With r²SCAN, we obtain for Ru at the Σ3 (112)[1-10] symmetric tilt grain boundary in bcc W (substituting for W 1.4 Å from the boundary plane, one solute atom per 0.74 nm²) (remark: this method missed its lab check) a solute segregation energy, referenced to a substitutional site in bulk W (negative values favour segregation) of -0.63 eV.